First-principles data

We ran DFT (r2SCAN) on La4Cu3MoO12 [P2_1/m, #11] and found that its effective mass of electrons is 5.40 m₀.

When Al2TiI4Br4 [C2/m] is calculated with r2SCAN+U+rVV10, the effective mass of electrons is 31.00 m₀.

We ran r2SCAN+rVV10 on Cd(SH)I [Pmn21] and found that its effective mass of electrons is 0.29 m₀.

We ran DFT (r2SCAN) on PrOsH5 [Cmcm, #63] and found that its effective mass of electrons is 0.75 m₀.